Calculated properties

When AlFeSr2O6 [#225] is calculated with r2SCAN+U, the fractional change in magnetic moment per fractional change in volume is 1.49 and the hydrostatic bulk modulus is 159 GPa.
We ran r²SCAN on PdCo4Hf [#216] and found that its fractional change in magnetic moment per fractional change in volume is 0.77 and its hydrostatic bulk modulus is 193 GPa.